formula  space group  theory  remark  reaction energy for release of solid zinc [eV per Zn atom]
Au1 In1 O4 Zn2  R-3m, #166  r²SCAN  the crystal is unstable  2.89